Ru4Rh (P-3m1)
functional: r2SCAN meta-GGA
average DOS within approximately ±0.4 eV of the Fermi level: 0.895 states/eV per atom

Hf5Nb3In4 (Cm)
functional: DFT (PBEsol)
remark: doubtful: it relaxed to a cell whose proportions differ from the given one's by over 8%
average DOS within approximately ±0.4 eV of the Fermi level: 0.812 states/eV per atom
modulus of rigidity (Hill average): 43.43 GPa
E_VRH: 117.0 GPa
highest Γ-point phonon frequency of the simulation cell: 199.9 cm⁻¹
E_mix (ref. Nb2In and Hf2In, both Cmcm): 12.27 meV per atom
polycrystalline Poisson's ratio ν (Hill average): 0.347

Zr3Au (P4/mmm), Ni substituting for Au, 1 in 8
functional: BEEF-vdW
average DOS within approximately ±0.4 eV of the Fermi level: 0.885 states/eV per atom

SrZnGa2Sn (Imm2)
functional: optB88-vdW
average DOS within approximately ±0.4 eV of the Fermi level: 0.240 states/eV per atom